Simulation summary

## PtIn32As7P24(111) surface (Cmm2, no. 35)
r2SCAN+rVV10 results
E_surf: 0.80 J/m2

## Ba(OH)2·3H2O (Pnma)
r²SCAN results
elongation of the equilibrium crystal shape: 1.19
degree of flatness of the equilibrium particle shape: 1.033
Wulff area ratio A_{hkl}/A_total for the dominant form: 35 %
weighted surface energy γ̄ (Wulff shape): 0.30 J/m2
5 nm particle formation energy: -1.361 eV per atom
sphericity Ψ of the equilibrium particle shape: 0.88

## CaLaMgNbO6 (Pc), no spin
r²SCAN results
G: 82.2 GPa
E-modulus: 209 GPa

## DyMn2O6 (P-31m)
r²SCAN results
heat of formation: -2.42 eV per atom

## indium triphosphide(10-11) surface (R-3m, no. 166)
RPBE results
workfunction: 4.42 eV

## HoTl3 (Pm-3m, no. 221), no spin
r²SCAN results
heat of formation: -0.28 eV per atom

## B33 HfPt (Cmcm)
r2SCAN+rVV10 results
B0: 196 GPa

## Sr3In8Sn3 (Cm, no. 8)
r2SCAN+rVV10 results
G: 11 GPa
E-modulus: 30 GPa

## zinc-blende BeSe (F-43m)
DD-RSH-CAM with spin-orbit coupling results
computed Eg^dir − Eg (DD-RSH-CAM): 2.02 eV

## V3Mo2O12 (Pbcn, no. 60)
r²SCAN results
G: 36 GPa
E-modulus: 93 GPa

## HfZnAl (Imma, no. 74)
PBEsol results
volume: 16.3 Å³ per atom

## Sc3Si2 (P4/mbm, no. 127)
r2SCAN+rVV10 results
G: 69 GPa
E-modulus: 167 GPa

## LaBi3Se6 (P21/m)
r2SCAN+rVV10 results
B0: 40 GPa

## OsZn15Sn16As24N8(101) surface (P1, no. 1)
r²SCAN results
remark: may be polar
E_surf: 0.63 J/m2

## CaRh2O4 (Pnma)
r²SCAN results
total magnetic moment per atom: 0.00 μ_B/atom

## Zr10Al6O (P-31m)
r²SCAN results
G: 50 GPa
E-modulus: 131 GPa

## Sc4TiCo5 (P4/mmm, no. 123)
r²SCAN results
heat of formation: -0.32 eV per atom

## Ge3TeSe2 (P3m1, no. 156)
HSE06 results
computed minimum direct energy gap: 0.77 eV
bandgap calculated with spin–orbit coupling (SOC): 0.69 eV

## Na3AlP2 (Ibam, no. 72)
r²SCAN results
theoretical density: 1.96 g/cc
energy relative to competing phases: -67 meV atom⁻¹
E_coh per atom: 2.92 eV per atom
measured: density = 1.94 g/cm³ (orthorhombic, calculated from X-ray cell)

## La2Ni4ZnSi3 (P4mm, no. 99)
r²SCAN results
remark: the magnetic order is undecided
largest site-resolved magnetic moment: 0.37 μ_B
Js: 0.06 T
spin polarization ratio at the Fermi energy (absolute value): 14 %
min(E_non-FM) − EFM: 0.0 meV per magnetic atom

## Ba4Pd3 (C2/m, no. 12)
r²SCAN results
computed bandgap energy: 0.00 eV

## Ba3Rh(CN)3 (P6_3/m, no. 176)
HSE06 results
computed minimum direct energy gap: 1.58 eV
bandgap calculated with spin–orbit coupling (SOC): 0.98 eV

## Sn2Te3 (R-3m), (0001) surface
the study of adsorption in HSE06+D4 (starting from r2SCAN+rVV10's structures) results
E_ads of CO (HSE06+D4): -0.09 eV

## sodium selenite (P-3, no. 147)
r2SCAN+rVV10 results
total magnetic moment per atom: 0.00 μ_B/atom

## IrZn4(231) surface (I4/m, no. 87)
PBEsol results
workfunction: 4.49 eV

## yttrium orthovanadate (Cmcm, no. 63), neutral vacancy on the O sublattice
r²SCAN results
change in net magnetic moment per vacancy: 0.00 μ_B

## K2Hg6Sn (P-3m1, no. 164)
r2SCAN+rVV10 results
heat of formation: -0.23 eV per atom

## Hf2Zr2Al3 (P6/mmm, no. 191)
r²SCAN results
volume: 19.4 Å³ per atom

## Hf4Se(001) surface (I-42d, no. 122)
r²SCAN results
workfunction: 3.37 eV

## Li2PtGa (F-43m), (111) surface
r²SCAN results
E_surf: 0.80 J/m2

## NiAsO3 (P1, no. 1)
r²SCAN results
volume: 11.8 Å³ per atom

## Hf3Ti2Ge3 (P6_3/mcm, no. 193)
r²SCAN results
theoretical density: 10.02 g/cc
energy relative to competing phases: -24 meV atom⁻¹
E_coh per atom: 5.82 eV per atom
electronic density of states at the Fermi level N(EF): 0.43 per eV per atom